AsB2GaSb2 [Imm2, #44] by r²SCAN -> electron band mass 0.31 m_e
ordered W0.5Mo0.5S2, 2D form by GGA-PBE -> electron affinity (EA) 4.00 eV